DFT results

Pb2SSe(100) surface (P4/nmm, no. 129), thickness t = 8.6 Å by LDA -> valence band maximum below the vacuum level 4.7 eV